* diamond cubic silicon, complex of a substitutional Zn impurity and a substitutional As impurity, charge-state-specific ground-state geometry: HSE (remark: the spin is unsure; a charge isn't stable at this strain) strain-induced change in formation energy of the defect in charge state +1 with the Fermi level at the valence band maximum, most favourable orientation, (001) biaxial strain of -2% 127 meV, strain-induced change in formation energy of the defect in charge state +1 with the Fermi level at the valence band maximum, most favourable orientation, (001) biaxial strain of +2% 37 meV, formation energy at -1% strain under [110] uniaxial stress relative to the unstrained crystal, charge state +1, energetically most favourable orientation, Fermi level at the valence band maximum 64 meV, formation energy at +1% strain under [110] uniaxial stress relative to the unstrained crystal, charge state +1, energetically most favourable orientation, Fermi level at the valence band maximum -11 meV